* monoclinic Ta2MoSeS5 (Cm): r2SCAN+rVV10 (remark: has imaginary modes) most negative phonon frequency -79 cm⁻¹, maximum phonon wavenumber 395 cm⁻¹